Computed values

[r²SCAN] hydrogen interstitial close to the amorphous La2O3/amorphous SiO2 interface, 5.5 Å deep in the a-La2O3 layer measured from interface 1, with bonds to 1 La and 1 O when charged +2, and to 4 La when charged -1 (remark: one site in one model; shallow levels aren't counted; includes a wider rearrangement of the stack; its depth differs with its charge): stable charge state at the VBM of amorphous La2O3 = 1 e, most stable charge state when EF lies at the CBM of a-La2O3 = -1 e